At the r2SCAN meta-GGA level, MgCuBi (space group P63mc) shows an average interband ε₂ between 800 and 2500 nm of 12.